InV$_2$O$_5$ (space group Cmcm, orthorhombic) | r2SCAN+U | bulk modulus B$_0$ 174 GPa
VMoZn$_4$ (space group F$\bar{4}$3m, cubic) | r²SCAN | ε$_2$^inter(0.5 eV) 6.1 | ε$_2$^inter(0.75 eV) 24 | ε$_2$^inter(1 eV) 15 | ε$_2$^inter(1.25 eV) 20 | ε$_2$^inter(1.5 eV) 20 | ε$_2$^inter(2 eV) 28
Li$_8$CoN$_3$ (space group C2/m, monoclinic) | HSE06 | theoretical minimum direct band gap 1.48 eV
La2Au4AlSi3 (space group P-4m2) | r²SCAN | N(E$_F$) with SOC 0.32 per eV per atom
orthorhombic RbH$_2$AsO$_4$ | r2SCAN shifted to the HSE06 gap | E$_{onset}$ (direct absorption, α = 1/μm) 6.35 eV | theoretical E$_{onset}$ − E$_g$ 0.30 eV | E$_{onset}$ (direct absorption, α = 10/μm) 7.19 eV | direct-transition absorption coefficient α(589 nm) 0.00 per μm | ideal PCE at 0.5 μm absorber thickness (direct transitions only) 0.0 %
CaGaNpCl$_6$ (space group P$\bar{3}$1c, trigonal) | r2SCAN+rVV10 | shortest Ca–Cl bond length 2.72 angstrom | shortest Np–Cl bond length 2.75 angstrom | shortest Ga–Cl bond length 2.99 angstrom
V$_3$OF$_7$ (space group C222$_1$, orthorhombic) | r2SCAN+U | bulk modulus B$_0$ 91 GPa
Cu$_2$Si$_2$AsP$_3$ (space group C2, monoclinic) | r²SCAN | ε$_2$^inter(3 eV) 6.2 | ε$_2$^inter(5 eV) 9.7
Rh$_{12}$GaB$_6$ (space group Im$\bar{3}$, cubic) | r²SCAN | zz component of the Rh electric-field-gradient tensor in its principal axis system -3.88 ×10²¹ V/m² | EFG asymmetry parameter η at the Rh site 0.06 | zz component of the Ga electric-field-gradient tensor in its principal axis system 0.00 ×10²¹ V/m² | zz component of the B electric-field-gradient tensor in its principal axis system -0.42 ×10²¹ V/m² | EFG asymmetry parameter η at the B site 0.87 | magnitude of e²qQ/h at the B site 0.409 MHz
Ni$_4$GaB (space group Immm, orthorhombic) | r²SCAN | ε$_2$^inter(0.5 eV) 99 | ε$_2$^inter(0.75 eV) 65 | ε$_2$^inter(1 eV) 42 | ε$_2$^inter(1.25 eV) 34 | ε$_2$^inter(1.5 eV) 25 | ε$_2$^inter(2 eV) 15
ScPd$_4$In (space group C2/m, monoclinic) | r²SCAN | unscreened plasma energy of the conduction electrons 4.64 eV | lowest principal unscreened plasma frequency 4.34 eV | plasmonic quality factor −ε$_1$/ε$_2$ at 633 nm 0.20 | solar absorptance at zero transmittance 41 % | visible transmittance T$_{vis}$ at a film thickness of 10 nm 27 % | width of the energy range where the principal components of Re ε differ in sign 0.00 eV
HoTl$_3$ (space group Pm$\bar{3}$m, cubic) | r²SCAN | E$_f$ -0.28 eV/atom
Ba$_2$MgAg$_4$Ge$_3$ (space group P$\bar{4}$m2, tetragonal) | r²SCAN | Ba 5d PDOS at E$_F$ (states/eV/Ba atom) 0.46 | Ag 4d PDOS at E$_F$ (states/eV/Ag atom) 0.081 | Ge 4s PDOS at E$_F$ (states/eV/Ge atom) 0.038 | Ge 4p PDOS at E$_F$ (states/eV/Ge atom) 0.64
Mo (space group Pm-3n) | r²SCAN | DOS(E$_F$) 0.52 per eV per atom
Ca3Cu3Ga8 (space group C2/m) | r²SCAN | DOS(E$_F$) 0.28 per eV per atom
Ba$_2$Sr$_2$Zn$_3$Si$_5$ (space group P$\bar{6}$m2, hexagonal) | r²SCAN | reflectance dip wavelength 500 nm | reflectivity at the dip 35 %